Simulation summary

At the DFT (PBEsol) level, Ti4CuZn in P4/mmm shows a calculated bandgap of 0.0 eV.